Calculated properties

DFT-PBEsol predicts that a neutral Ag-on-Cl antisite (5-fold site) in CsAgCl3 (I4/mmm) (40-atom cell, from the pure elements) has a formation energy E_f of 1.45 eV. DFT-r2SCAN gives a neutral O vacancy in La6Al2O (Fm-3m) (36-atom cell, from the pure elements) (remark: doubtful) a formation energy E_f of 5.39 eV.